First-principles data

Calculations on a substitutional Zn atom paired with a substitutional Zn atom in c-Si (charge 0, spin 1, about D3d symmetry, nucleus: Si with 4 Si at 2.35 to 2.36 Å, 5.87 Å from the atom with the most spin, mean of 12 alike) with r2SCAN on HSE06 geometries (remark: the ground state is unsure; probably depends on the cell's size) yield a local spin population from Voronoi analysis of 0.007 electrons. With DFT (LDA), we obtain for layered hexagonal (held flat) Al0.83Sc0.17N with In on 8.33% of the cation sites (stress-free, one quasi-random Al36Sc8In4N48 cell) (remark: not checked against measurements) an energy difference from the wurtzite phase, E − E_wurtzite of 142.6 meV per formula unit. With rev-vdW-DF2, we obtain for the reaction MoF5(g) + 5/6 B2H6(g) → Mo(s) + 5/3 BF3(g) + 5/2 H2(g) (remark: this method missed its lab check, putting depositions too far uphill) an electronic energy of reaction of -4.59 eV, a thermodynamic driving force as ΔG of reaction at 200 °C, each gas at 1 bar of -5.95 eV, a thermodynamic driving force as ΔG of reaction at 300 °C, each gas at 1 bar of -6.18 eV and a thermodynamic driving force as ΔG of reaction at 400 °C, each gas at 1 bar of -6.42 eV. Calculations on an inhibitor layer of (dimethylamino)trimethylsilane (bound by SiMe3(NMe2) → SiC5H14N* + ½ H2) on bare tungsten(110) (1.48 nm² supercell) with RPBE//r2SCAN+rVV10 (remark: r2SCAN+rVV10 missed its lab check on layers' densities and losses) yield a coverage-dependent reaction energy per added molecule (0 to 0.7 molecules per nm²) of 0.36 eV, a coverage-dependent reaction energy per added molecule (0.7 to 1.3 molecules per nm²) of 0.77 eV and a coverage-dependent reaction energy per added molecule (1.3 to 2 molecules per nm²) of 1.01 eV. Calculations on an O atom (bonded to 1 In, 1 Ga and 1 Zn at 1.81 to 2.08 Å) in InGaZnO4 quenched into the amorphous state at 270 K ps⁻¹ (pristine, quenched model 6) with DFT-r2SCAN (remark: such values missed their lab check; a learned potential made the glass) yield a nuclear quadrupole coupling constant C_Q of ¹⁷O of 4.95 MHz and an asymmetry parameter η of the electric field gradient tensor of 0.15. With DFT-PBEsol, we obtain for Co at the Cu(111)/TaN(0001) coincidence interface with N-terminated WC-type TaN (A = 0.66 nm² per solute, coincidence lattice of 4:3 surface meshes, azimuthal rotation 30°, TaN strained by -0.6% and -0.6%) (remark: the same calculation in r2SCAN missed its lab check; an idealized interface, with no sites tried inside the TaN; the fracture surfaces are metastable) a Δ(2γ_int) per solute atom in the Rice-Wang model, solute on the Cu fracture surface (negative = embrittling) of 0.55 eV. With RPBE, we obtain for the ruthenium (0001) face carrying 25% of a monolayer of S (remark: the added element's arrangement is assumed) an electron work function of 5.0 eV. Calculations on the gas-phase reaction Ni(C5Me5)2 → Ni(C5Me5) + C5Me5 with ωB97M-V//PBE0-D3(BJ) (remark: not checked against measurements; a ground state's spin is unsure) yield a BDE_298 of 350.1 kJ mol⁻¹, a free energy change ΔG for the reaction at 298 K, 1 bar of 281 kJ mol⁻¹, a free energy change ΔG for the reaction at 500 K, 1 bar of 232 kJ mol⁻¹ and a free energy change ΔG for the reaction at 700 K, 1 bar of 183 kJ mol⁻¹.